Computed values

HSE gives F replacing As in zincblende GaAs (space group F4̄3m) a d_min(F–Ga), q = +2 of 2.06 Å, a magnitude of the F displacement from its lattice site for defect charge +2 of 0.79 Å, a d_min(F–Ga), q = 0 of 2.03 Å and a magnitude of the F displacement from its lattice site for defect charge 0 of 1.13 Å.
PBE0-D3(BJ) predicts that gaseous MoCl2(NH2)3 has a Mo-Cl internuclear separation (center-ligand) of 2.335 Å, a minimum Mo-N distance from the central atom to a ligand of 1.885 Å, a r_max(Mo–N), central atom to ligand of 1.927 Å, an IAO partial charge of the central Mo atom of 1.44 e and an atoms-in-molecules (AIM) charge of the central Mo atom of 2.25 e.
DD-RSH-CAM gives Li on Mg's site in MgAl2O4 spinel (space group Fd-3m) (remark: a lower state may be missing; the carriers may be the host's own; a charge may not be stable; the host's gap may be too wide; this method missed its lab check) a donor level (+/0) above Ev of 1.30 eV and a donor level (+/0) below Ec of 7.93 eV.
PBE0-D3(BJ) predicts that the gas-phase reaction NHI2 → NI2 + H has a r(N-H), leaving ligand, reactant geometry of 1.019 Å, a total Wiberg-Mayer bond order to the dissociating ligand of 0.88, a k_rel (relaxed force constant) of the bond undergoing dissociation of 675 N/m, a net Bader charge on the leaving group in the reactant of 0.40 e and a non-ZPE-corrected dissociation energy to fragments in their unrelaxed geometries of 372 kJ/mol.
GGA-PBEsol gives a free-standing 1.2 nm thick (110) film of CoAl (space group Pm-3m) (6 atomic layers, with 8.9 H atoms/nm² adsorbed in an ordered layer on the top face) a relaxed d_1,2 (top layer = 1) of 2.019 Å, a relaxed d_2,3 (top layer = 1) of 1.993 Å and a relaxed d_3,4 (top layer = 1) of 1.998 Å.
RPBE-D3//r2SCAN+rVV10 gives AlMe2Cl adsorbed on AlN(0001), with OH on three in four of the top Al atoms and H2O on the rest (coverage 1.00 per nm², intact) (remark: not checked against measurements; the slab has an unscreened polarization field; counts from the monomer, though the vapour can be largely dimers; the surface is metastable, as it has a lower form) an adsorption energy E_ads (negative = exothermic) of -1.37 eV.
r2SCAN+rVV10 gives a shorted capacitor of polar (Pca21) Hf0.5Zr0.5O2 (001) between Mo(110) electrodes (8 cation planes thick, ordered alloy, bcc Mo strained to fit the film, abrupt single-domain model, polarization counted from cubic fluorite, with 1/2 O removed and 1/2 F added for each outermost cation at its top interface, polarized away from the top interface, planes counted from the interface that the polarization points away from) (remark: not checked against measurements) a layer-resolved density of states at EF for cation layer 7 of 0.0084 per eV per cation and a layer-resolved density of states at EF for cation layer 8 of 0.18 per eV per cation.
r²SCAN predicts that a Ga atom (bonded to 4 O; 3.91 Å from the defect) at an O vacancy holding one H (charge +1; as H on metal; the missing O was bonded to 1 In, 1 Ga and 2 Zn; nearest metals Ga at 1.7 Å, In at 2.2 Å, Zn at 2.9 Å, Zn at 3.0 Å and Zn at 3.0 Å) in amorphous 3:1:2 indium-gallium-zinc oxide (remark: not checked against measurements; a learned potential made the glass; includes a lasting rearrangement of the glass; without the cell's charged background, about 0.2 eV higher per unit of positive charge; with the core hole its sign may differ) has an initial-state Ga 1s core-level shift (CLS) from the mean Ga binding energy in the defect-free film of -0.23 eV and a Ga 1s BE shift (initial state only, same atom, defective minus pristine) of 0.10 eV.
PBE0-D3(BJ) on r2SCAN+rVV10 geometries gives one CO2 molecule in bond-switch-generated a-SiO₂ of normal density (closest guest–host pair C···O at 2.44 Å, in one cell's bottleneck, bounded by a ring of 8 Si plus 8 O and centred 2.11 Å from the nearest atom of the glass without the guest) (remark: not checked against measurements; the glass is a bond-switching model) an energy barrier for permeation from the gas phase to the highest saddle point on the most favourable path through the glass of 0.88 eV and a percolation barrier for diffusion through the glass, measured from the deepest site of 1.29 eV.
transition-state theory on r2SCAN+rVV10 predicts that the reaction Si-H* + Si2Cl6 → Si-Si(SiCl3)Cl2* + HCl on Si(100) (2×1) reconstructed surface with every dimer atom capped by one H (in-plane cell area 1.18 nm², pressure of the gas 10 Pa) (remark: this method missed its lab check on sticking probabilities; with estimated vibrations) has a lg(r_net / s⁻¹) per site, competing pathways excluded, T = 150 °C of -17.8, a lg(r_net / s⁻¹) per site, competing pathways excluded, T = 250 °C of -14.6, a lg(r_net / s⁻¹) per site, competing pathways excluded, T = 350 °C of -12.3 and a lg(r_net / s⁻¹) per site, competing pathways excluded, T = 450 °C of -10.7.
rev-vdW-DF2//r2SCAN+rVV10 gives SiCl₄ on Si-H- and NH-terminated β-Si₃N₄(0001) (6.0 and 6.0 per nm², respectively) (associative (non-dissociative) adsorption at 0.67 nm⁻²) (remark: not checked against measurements) an adsorption energy E_ads (negative = exothermic) of -0.35 eV.
HSE06 on r2SCAN geometries predicts that an O atom (bonded to 2 In and 1 Zn at 1.98 to 2.09 Å) in amorphous 4:1:1 indium-gallium-zinc oxide (defect-free, melt-quenched sample 1) (remark: such values missed their lab check; a learned potential made the glass) has a C_Q(¹⁷O) of 6.41 MHz.
r2SCAN ΔSCF on r2SCAN+rVV10 geometries gives a surface Ru atom (bonded to 9 Ru, and to Cl and Ta of the adsorbate; level with the adsorbate-free surface's top heavy atom) beside the adsorbed product of the step TaCl5 → TaCl4* + Cl* on bare Ru(0001) surface (at a coverage of 0.99/nm²) (remark: its lab check passed, but had no case like this; the product may have lower forms) a Ru 3d5/2 core-level binding energy relative to EF (calibrated against one experimental peak) of 279.74 eV, a Ru 3d5/2 BE shift from the substrate signal of -0.26 eV, an initial-state contribution to the substrate-referenced ruthenium 3d5/2 binding-energy shift of -0.21 eV and a final-state component of the Ru 3d5/2 CLS (referenced to the substrate line) of -0.05 eV.
DD-PBE0 on HSE06 geometries gives the H-H pair (Hᵢ–Hᵢ) in monoclinic ZrO₂ (space group P2₁/c) (charge +1, spin 1/2, about C1 symmetry, nucleus: Zr with 7 O at 2.04 to 2.32 Å, 4.0 Å from the atom with the most spin) (remark: not checked against measurements; this charge is never the stable one) a CQ(⁹¹Zr) of -28.2 MHz.
PBE0-D3(BJ)//ωB97X-D3(BJ) gives the dissociation of YH₂(OH) into YH(OH) and H in the gas phase (remark: not checked against measurements) a ΔE_diss(0 K) of 2.84 eV.
harmonic transition-state theory on r2SCAN+rVV10//rev-vdW-DF2 gives the bond scission of adsorbed MoOCl₄ that gives MoCl₄* and O* on molybdenum (110) (remark: the same calculation in rev-vdW-DF2 missed its lab check on barriers; the saddle has no imaginary mode on a rigid slab; it probably has a faster way to split; further bonds break past the saddle) a log10 of the forward rate constant in s⁻¹ at 200 °C of 10.4, a log10 of the forward rate constant in s⁻¹ at 300 °C of 10.8, a log10 of the forward rate constant in s⁻¹ at 400 °C of 11.0, a log10 of the reverse reaction rate per site in s⁻¹ at unit coverages and 300 °C of 0.7 and a log10 of the reactive sticking probability at 300 °C of 0.0.
DFT-LDA gives cubic zinc-blende Al₀.₇₅Sc₀.₂₅N with 2.08% of the cations substituted by Ca and 2.08% by Zr (fully relaxed, single Al₃₄Sc₁₂ZrCaN₄₈ SQS) (remark: the same calculation in HSE06 missed its lab check) a calculated band gap (counting any defect levels) of 2.2 eV.
RPBE//rev-vdW-DF2 predicts that the elementary step *SiN → *N + *Si on the Al-terminated (001) surface of θ-phase CuAl₂ (remark: not checked against measurements) has an energy of reaction with all species adsorbed separately of -1.04 eV.
DD-RSH-CAM predicts that O replacing N in wurtzite GaN (space group P6₃mc) has a d_min(O–Ga), q = +1 of 2.02 Å and a magnitude of the O displacement from its lattice site for defect charge +1 of 0.01 Å.
r2SCAN+rVV10 + transition-state theory with a kT/h prefactor predicts that silicon dangling bond with two Si neighbors and one O neighbor, near the interface of a HfO₂/SiO₂ bilayer on Si(001) (0.5 Å into the Si from interface 4, the lower (001) face of Si against SiO2, total charge 0, reaction: Si-H + H′2 → Si-H′ + HH′) (remark: one path at one site in one model; the reactants have a lower arrangement; the same calculation in HSE06 missed its lab check) has a log10 of the ZPE-corrected forward rate constant in s⁻¹ at 125 °C of -6.7 and a log10 of the ZPE-corrected forward rate constant in s⁻¹ at 400 °C of 1.6.
HSE gives an N DB (two Si backbonds) + H near the Si₂N₂O/Si(001) interface (depth in a-Si₂N₂O = 4.6 Å, relative to interface 1) (remark: one site in one model; a lower structure may be missing; not checked against measurements) a binding energy of H relative to a free H atom (positive if bound), charge state 0 before and after binding of 4.65 eV, an E_bind (isolated H atom reference, EF = E_VBM(Si), > 0 if bound) of 4.36 eV, an energy required to remove H as a free atom with EF at the center of the Si bandgap of 3.79 eV and a binding energy Eb with respect to a free H atom (EF at the Si CBM, Eb > 0 if bound) of 3.23 eV.
r²SCAN predicts that an O atom (bonded to 1 In and 2 Ga; 3.04 Å from the defect) at an O vacancy holding two H (charge +2; as one H on metal and a hydroxyl; the missing O was bonded to 1 In and 2 Ga; nearest metals Ga at 1.7 Å, Ga at 2.2 Å, In at 2.4 Å, In at 3.2 Å and Ga at 3.4 Å) in amorphous In-Ga oxide (In:Ga = 3:1) (remark: such values missed their lab check; a learned potential made the glass; includes a lasting rearrangement of the glass) has a C_Q(¹⁷O) of 3.33 MHz and a quadrupolar asymmetry of 0.26.
rev-vdW-DF2 predicts that the reaction Rh(CH2CHCH2)3(g) + Al(CH3)3(g) + 7/3 H2(g) → RhAl(s) + 29/9 CH3CHCH2(g) + 7/3 CH4(g) (remark: this method missed its lab check, putting depositions too far uphill) has a reaction energy (electronic) of -5.46 eV, a ΔG at 200 °C with each gas at 1 bar of -6.06 eV, a ΔG at 300 °C with each gas at 1 bar of -6.25 eV and a ΔG at 400 °C with each gas at 1 bar of -6.44 eV.
HSE06-D3(BJ)//r2SCAN+rVV10 predicts that the reaction SiCl4(g) → SiCl3* + Cl* (dissociative adsorption) at two neighbouring top atoms (bare C and bare C) on 4H-polytype SiC(0001̄) otherwise covered by H (0.98 nm² slab cell) (remark: r2SCAN+rVV10 missed its lab check on barriers; a spin crossing wasn't calculated) has an energy barrier measured from the adsorbed state of 1.10 eV, a transition-state energy relative to the separated reactants of 0.52 eV, a reverse activation barrier Ea(rev) of 3.59 eV and an overall energy barrier (largest rise from any state to a later one) of 1.10 eV.
DD-RSH-CAM predicts that Y on Ti's site in tetragonal BaTiO3 (space group P4mm) (remark: the perfect host is probably unstable at 0 K; a further charge may be stable; this method missed its lab check) has an upper limit of the stable charge-state range of 0.00 e and a lowest stable net charge of -1 e.
scalar-relativistic PBE0 gives an isolated pair of neutral Zn and Hf atoms (lowest electronic state found, classical scattering by the repulsive part of the potential, by centre-of-mass energy) (remark: not checked against measurements) a momentum-transfer cross section at 100 eV of 4.34 Å², a momentum-transfer cross section at 300 eV of 2.76 Å², a momentum-transfer cross section at 1000 eV of 1.59 Å² and a momentum-transfer cross section at 3000 eV of 0.896 Å².
HSE06 on r2SCAN geometries predicts that an O atom (bonded to 1 In, 1 Ga and 1 Zn; 3.62 Å from the defect) at an O vacancy holding one H (charge -1; as H on metal; the missing O was bonded to 1 In, 1 Ga and 2 Zn; nearest metals Zn at 1.9 Å, Ga at 1.9 Å, In at 2.3 Å, Zn at 2.4 Å and Ga at 3.5 Å) in low-density a-InGaZnO₄ model with ρ = 5.53 g·cm⁻³ (remark: such values missed their lab check; a learned potential made the glass; it may ionize in a larger cell; metals trap two of the electrons, and in HSE06 such forms are almost never as stable as charge +1) has a C_Q(¹⁷O) of 5.53 MHz.
r²SCAN gives Na on Ta's site in amorphous TaC (mean over sites) (remark: not checked against measurements; a learned potential made the glass) a site-substitution energy against elemental bulk Na and Ta of 2.47 eV.
detailed balance with unit sticking on r2SCAN+rVV10//rev-vdW-DF2 predicts that AlBr2Cl adsorbed on Al/Sc-terminated Al3Sc(111) (remark: the same calculation in rev-vdW-DF2 missed its lab check on binding energies) has a log₁₀ of the desorption rate coefficient in s⁻¹ at 200 °C of -4.5, a log₁₀ of the desorption rate coefficient in s⁻¹ at 300 °C of -0.9 and a log₁₀ of the desorption rate coefficient in s⁻¹ at 400 °C of 1.6.
DFT-LDA gives polar orthorhombic (Pca21) ZrO2 with Sr on 3.12% of the cation sites and compensating vacancies on 1.56% of the O sites ((001) film at 0% biaxial strain, one quasi-random Zr31SrO63 cell) (remark: not checked against measurements) a calculated band gap (counting any defect levels) of 3.5 eV.
scalar-relativistic r2SCAN predicts that an isolated pair of neutral Ba and Ta atoms (lowest electronic state found, positive if the Ta end is positive) has a dipole moment with the atoms 1.5 Å apart of -1.23 D, a dipole moment with the atoms 1.6 Å apart of -1.09 D, a dipole moment with the atoms 1.8 Å apart of -1.71 D, a dipole moment with the atoms 2 Å apart of -5.80 D, a dipole moment with the atoms 2.2 Å apart of -5.82 D and a dipole moment with the atoms 2.4 Å apart of -6.39 D.
r²SCAN gives L21 Ni₂HfGa (r2SCAN-optimized geometry) a Fermi velocity averaged over the Fermi surface of 3.99 ×10⁵ m/s.